G0W0@ωB97X-D3(BJ)//ωB97X-D3(BJ) gives gaseous C5Me5H (name: pentamethylcyclopentadiene) (remark: not checked against measurements) an ionisation energy of occupied level 18, counted from the highest, degenerate levels grouped of 22.2 eV, an ionisation energy of occupied level 19, counted from the highest, degenerate levels grouped of 22.8 eV, an ionisation energy of occupied level 20, counted from the highest, degenerate levels grouped of 24.2 eV and an ionisation energy of occupied level 21, counted from the highest, degenerate levels grouped of 26.5 eV. G0W0@ωB97X-D3(BJ)//ωB97X-D3(BJ) predicts that gaseous BMe2(Me-amd) (name: (N,N'-dimethylacetamidinato)dimethylborane) (remark: not checked against measurements) has an ionisation energy of occupied level 18, counted from the highest, degenerate levels grouped of 21.0 eV, an ionisation energy of occupied level 19, counted from the highest, degenerate levels grouped of 21.4 eV, an ionisation energy of occupied level 20, counted from the highest, degenerate levels grouped of 21.8 eV, an ionisation energy of occupied level 21, counted from the highest, degenerate levels grouped of 23.6 eV, an ionisation energy of occupied level 22, counted from the highest, degenerate levels grouped of 24.3 eV and an ionisation energy of occupied level 23, counted from the highest, degenerate levels grouped of 26.8 eV.